Simulation summary

compound, symmetry, system, method, workfunction [eV]
LaSc2Al3 intermetallic, #123, "(110)-oriented surface, film thickness 12.2 Å", r²SCAN, 3.43
LaPt, -, "(110) film, about 13 Å thick, with Sc for the outermost La", HSE, 3.92
orthorhombic YPdAl, -, "(001)-oriented surface, film thickness 7.7 Å", GGA-PBEsol, 3.32
Mn3Ga2Al intermetallic, #65, "(010)-oriented surface, film thickness 11.4 Å", r²SCAN, 4.41